Calculated properties

GGA-PBEsol run on RaCuB₂O₅ (C2), neutral interstitial Cu, 27-atom cell, chemical potentials of the pure elements finished: formation energy = 1.49 eV
PET-OMat-S (machine-learned potential) run on MgAlB₄(112̄0) surface (P6/mmm), 7.6 Å slab finished: surface energy = 2.38 J/m²
mBEEF run on LaNiAs2 (P4/nmm), (100) surface, 7.9 Å film (remark: doubtful: it includes the strain energy of another functional's geometry) finished: surface energy = 0.79 J/m²
HSE12s run on Ti₂NAs (P6₃/mmc), Pb-for-Ti substitution, site fraction 1/16 finished: D(E) averaged from about 0.4 eV below to about 0.4 eV above EF = 0.323 states/eV per atom